DFT results

r2SCAN+rVV10 predicts that S1 Sn1 Te1 in Pmna has a computed E_g of 0.0 eV.

hybrid DFT (HSE06) gives K2 O4 U1 in I4/mmm (under biaxial strain of +3% in the (100) plane, other dimensions fixed) a computed E_g of 3.9 eV.

DFT (LDA) predicts that Co1 Cu1 Ir1 Zn1 in F-43m has a computed E_g of 0.0 eV.

hybrid DFT (HSE06) predicts that Li1 Ni5 P1 in P4/mmm ([110] axis strained uniaxially by +1.5%) has a computed E_g of 0.0 eV.

rMS-RPBEl predicts that Ni1 Si1 V1 in Pnma ((010) biaxial strain, ε = -1%) has a computed E_g of 0.0 eV.

hybrid DFT (HSE06) gives Ge6 Si5 Sn1 in P3m1 a computed E_g of 0.2 eV.

GW (G₀W₀@HSE06) predicts that I2 O1 Se1 in P21/m (lattice parameters set to SOI2 values) has a computed E_g of 2.2 eV.

r2SCAN+D3(BJ) gives C9H8INO2S in P-1 a computed E_g of 2.9 eV.

hybrid DFT (HSE06) gives Cd6 Pb2 S1 Se7 in Cm a computed E_g of 0.7 eV.

hybrid DFT (HSE06) gives Mg1 Se4 Y2 in Fmm2 (remark: doubtful: a label or description may not fit the structure that was computed) a computed E_g of 0.4 eV.

DFT (r2SCAN) predicts that GaAl3P2As2 in Amm2 has a computed E_g of 1.6 eV.

HSE06+D3 predicts that H3 Nb2 Se6 Ta1 in Cm (ordering with Cm symmetry, 33% of pairs unlike) has a computed E_g of 2.1 eV.

hybrid DFT (HSE06) gives Co1 Ge2 Ni1 Ti2 in Pmc21 (lattice parameters set to Ti2CoIrGe2 values) a computed E_g of 0.0 eV.

r2SCAN+D3(BJ) predicts that Br2 Cl1 Cs2 Hg2 I3 in Pm ([001] axis strained uniaxially by +0.8%) has a computed E_g of 2.5 eV.

PBEsol+DMFT predicts that FePt3Ni8 in P2/m (+1.5% biaxial strain in the (100) plane) has a computed E_g of 0.0 eV.

HSE12 gives Mg1 Pb4 S3 Se2 in R3m a computed E_g of 1.3 eV.

hybrid DFT (HSE06) gives SnWSe4 in P2/m a computed E_g of 0.0 eV.

DFT (r2SCAN) predicts that Cr1 O6 W1 in P4/nmm (P = 10 GPa) has a computed E_g of 0.0 eV.

DFT (LDA) predicts that Mg1 Pb1 S1 Se1 in R3m ([0001] axis strained uniaxially by -1.2%) has a computed E_g of 0.7 eV.

GW (G₀W₀@HSE06) predicts that Se4 Sn1 Zn2 in I-4 has a computed E_g of 2.2 eV.

r2SCAN+D3(BJ) predicts that Hf2 Se6 Ti1 in C2/m ([010] axis strained uniaxially by -0.5%) has a computed E_g of 0.2 eV.

hybrid DFT (HSE06) predicts that Cu3 Ni3 Sn2 in Pmmm has a computed E_g of 0.0 eV.

r2SCAN+rVV10 predicts that Co3Pd in P-6m2 has a computed E_g of 0.0 eV.

HSE03 gives B2 PtTi in Pm-3m (P = 16 GPa) a computed E_g of 0.0 eV.

evGW@r2SCAN predicts that Ga5N2P2As in Imm2 (-2% uniaxial strain along [010]) has a computed E_g of 1.4 eV.

MGGAC gives Ag1 K1 O2 in Cmcm a computed E_g of 1.6 eV.

DFT (r2SCAN) predicts that Ca1 O12 Sr3 in C2 (+1.8% shear, axes [010] and [001]) has a computed E_g of 2.9 eV.

TPSS gives Li5RhO4 in C2/m a computed E_g of 0.0 eV.

DFT (r2SCAN) predicts that Cs1 S8 Y5 in C2/m has a computed E_g of 2.6 eV.

GW (G₀W₀@r2SCAN) predicts that gamma-PbGe4O9 (ε = +3.6% along [100], all other strain components zero) has a computed E_g of 5.3 eV.

evGW0@r2SCAN predicts that Ga4AlN2As3 in Imm2 has a computed E_g of 1.3 eV.

DFT (PBEsol) predicts that Ba2 Bi2 Cd1 in Cmc21 (remark: doubtful: the gap is so narrow that the bands may be crossed or inverted) has a computed E_g of 0.1 eV.